## sp²-bonded amorphous phase of BN, reaction B-N + H2S → B-SH + H-N of one molecule with one B-N bond, one representative bond, d(B–N) = 1.42 Å, forming ∠B–N–B = 102° and 115°, attacked B bound to 3 N, leaving N to 3 B
PBE0-D3(BJ) on r2SCAN+rVV10 geometries results
remark: barely checked against measurements; the glass is a bond-switching model; probably about 0.2 eV too low, to judge by coupled cluster on molecules; the attacked bond doesn't fully break
barrier height ΔE‡ relative to the infinitely separated molecule and glass: 1.72 eV
reaction barrier measured from the molecule's most stable state beside the bond: 1.78 eV

## non-crystalline Ta₂O₅, reaction Ta-O + H2S → Ta-SH + H-O of one molecule with one Ta-O bond, lowest of all such bonds tested
r2SCAN on r2SCAN+rVV10 geometries results
remark: barely checked against measurements; a learned potential made the glass; probably about 0.2 eV too low, to judge by coupled cluster on molecules; the search is unsure in glasses with a metal; not counting bonds whose product is barely a minimum; the attacked bond doesn't fully break; a higher saddle may lie on the way
barrier height ΔE‡ relative to the infinitely separated molecule and glass: 1.21 eV